{"formula": "triclinic Cu4SiAs3P5", "sg": "P-1, #2", "xc": "HSE06 hybrid DFT", "calculated band gap [eV]": 1.7}